Crystal; Symmetry; Theory; Result
ordered LaIn1.5Al0.5; Fmmm, orthorhombic; r²SCAN; "permittivity at 633 nm (ε1) -5.4; permittivity at 633 nm (ε2) 21"
InSnSb; R3m, rhombohedral; r²SCAN+rVV10; "unscreened plasma energy of free electrons 5.17 eV; least unscreened plasma energy over polarisations 5.02 eV; lowest plasmon 13.35 eV; plasmonic quality −ε1/ε2 at 633 nm 0.67; sunlight absorbed by an opaque piece 26 %; daylight through a 10 nm film 13 %"